Calculations on interstitial Al at the Σ5 (210)[001] symmetric tilt grain boundary in rock-salt TiN (one impurity atom per 0.80 nm²) with RPBE (remark: not checked against measurements) yield a ground-state-site segregation energy from an interstitial site in bulk TiN (negative if energetically favourable) of -6.70 eV.